Calculated properties

## yttrium aluminum bromide (YAlBr6) [P-1, No. 2]
DFT-r2SCAN results
density: 3.41 g/cm3
signed distance to the hull of all other phases (positive above): 12 meV per atom
energy of cohesion: 3.66 eV/atom

## LiCuGaAlS4 [I-4, No. 82]
r2SCAN+rVV10 results
density: 3.26 g/cm3
signed distance to the hull of all other phases (positive above): 13 meV per atom
energy of cohesion: 4.18 eV/atom

## intermetallic NbPt3 [Pmmn, No. 59]
r2SCAN+rVV10 results
density: 18.18 g/cm3
signed distance to the hull of all other phases (positive above): -79 meV per atom
energy of cohesion: 7.01 eV/atom
N(EF): 0.57 per eV per atom

## intermetallic Ir6ZnAl5 [P4/mmm, No. 123]
DFT-r2SCAN results
density: 13.97 g/cm3
signed distance to the hull of all other phases (positive above): 9 meV per atom
energy of cohesion: 6.12 eV/atom
N(EF): 0.11 per eV per atom

## intermetallic Zr10Rh9Bi10 [C222, No. 21]
DFT-r2SCAN results
density: 10.05 g/cm3
signed distance to the hull of all other phases (positive above): 40 meV per atom
energy of cohesion: 5.21 eV/atom
N(EF): 0.12 per eV per atom

## intermetallic Os35Cu [P-6m2, No. 187], nonmagnetic calculation
DFT-r2SCAN results
density: 22.19 g/cm3
energy of cohesion: 7.97 eV/atom
N(EF): 0.581 per eV per atom

## ruthenium silicide (RuSi) [Cmcm, No. 63]
r2SCAN+rVV10 results
density: 8.25 g/cm3
signed distance to the hull of all other phases (positive above): 162 meV per atom
energy of cohesion: 6.26 eV/atom
N(EF): 0.20 per eV per atom
observed: RuSi (cubic): density = 8.3 g/cm³ (from unit cell size, the other of two cubic modifications, X-ray powder diffraction)

## magnesium ruthenium sulfide (MgRuS2) [P-3m1, No. 164]
DFT-r2SCAN results
density: 4.89 g/cm3
signed distance to the hull of all other phases (positive above): 222 meV per atom
energy of cohesion: 4.36 eV/atom

## Zr6Cu3Bi2Sb7 [P-4m2]
DFT-r2SCAN results
density: 8.22 g/cm3
signed distance to the hull of all other phases (positive above): 94 meV per atom
energy of cohesion: 4.26 eV/atom
N(EF): 0.48 per eV per atom

## magnesium cobalt chromium oxide (MgCoCrO4) [Imma, No. 74]
DFT-r2SCAN results
density: 4.78 g/cm3
signed distance to the hull of all other phases (positive above): 14 meV per atom
energy of cohesion: 5.26 eV/atom

## Ag2Te [Cc], no spin
r2SCAN+rVV10 results
density: 7.99 g/cm3
energy of cohesion: 2.97 eV/atom
observed: Ag2Te (P21/c): cohesive energy = 2.82 eV per atom (heats of formation); Ag2Te (hessite, P21/c): density = 8.5 g/cm³

## intermetallic PaPd6Bi [P4/mmm, No. 123]
DFT-r2SCAN results
density: 12.79 g/cm3
signed distance to the hull of all other phases (positive above): 39 meV per atom
energy of cohesion: 4.69 eV/atom
N(EF): 0.60 per eV per atom